Computed values

compound  case  method  remark  apparent activation energy relative to the separated reactants [eV]  activation barrier from the adsorbed state [eV]
amorphous SiO2 film surface with an areal OH density of 4.1/nm²  reaction O-[C5H13O2Si]* + Ru(EtCp)(dmpd) → O-Ru(EtCp)* + [C5H13O2Si]dmpd (Ru(EtCp)(dmpd) = (2,4-dimethylpentadienyl)(ethylcyclopentadienyl)ruthenium) at a full inhibitor layer of trimethoxy(propyl)silane (bound by Si(nPr)(OMe)3 + H* → SiC5H13O2* + CH4O; 2.8 per nm²), less one molecule per cell,, 1.45 nm² cell  HSE06-D3(BJ)//r²SCAN+rVV10  not checked against measurements; a higher saddle may lie on the way; from a constrained structure, not a true saddle; one patch of a glass that a learned potential made; the slab has a lower form  2.18  3.11